formula  theory  interfacial energy per unit area (γ_int) [J m⁻²]
α-Ga₂O₃(0001)–TaCr₂ interface  DFT (r2SCAN)  -1.74
β-Ga₂O₃(010)–Li interface  DFT (r2SCAN)  -3.92
BAs(001)–YB₂ interface  DFT (r2SCAN)  1.16
PdH on Ge(001)  DFT (r2SCAN)  -0.03
O-terminated diamond(001)–CaAl₂ interface  DFT (r2SCAN)  -3.74
GaAs(110)–TiSi₂ interface  DFT (r2SCAN)  1.23
Si(111)–LaGe interface  DFT (r2SCAN)  0.24
6H-SiC(000-1)–ZrZn₂ interface  DFT (r2SCAN)  1.11
Si(111)–CoSi₂ interface  DFT (r2SCAN)  0.64
AlP(001)–TaRu interface  DFT (r2SCAN)  0.71
Ga₂AsSb(110)–Hf₃Rh₅ interface  DFT (r2SCAN)  0.60
ZnO(10-10)–Re interface  DFT (r2SCAN)  2.36